Computed values

| formula | case | method | remark | result |
|---|---|---|---|---|
| bare RuAl(110) surface | surface Ru atom (bonded to 2 H, 6 Al and 4 Ru, and to B of the adsorbate; 0.2 Å above the adsorbate-free surface's top heavy atom) beside reacted B2H6 (split into B2H4 (on Ru) and 2 × H (on Ru)), surface concentration Γ = 1.00 nm⁻² | RPBE ΔSCF on r2SCAN+rVV10 geometries | its lab check passed, but had no case like this; its calibration, in a metal, may not carry over; other products may be lower | BE(Ru 3d5/2) relative to the Fermi edge with single-line experimental calibration 279.47 eV |
| Ru(0001) surface with a 1/4 ML p(2×2) oxygen adlayer in hcp hollow sites | surface Ru atom (bonded to 9 Ru, and to C of the adsorbate; 1.2 Å below the adsorbate-free surface's top heavy atom) beside the adsorbed product of the step Pt(MeCp)Me3 → C9H15Pt* + H* (Pt(MeCp)Me3 dissociates at a C-H bond of the ring's methyl), surface concentration Γ = 0.99 nm⁻² | PBEsol ΔSCF on r2SCAN+rVV10 geometries | its lab check passed, but had no case like this; the product may have lower forms | BE(Ru 3d5/2) relative to the Fermi edge with single-line experimental calibration 279.61 eV; binding energy offset of the ruthenium 3d5/2 photoemission peak from the substrate's own peak -0.38 eV |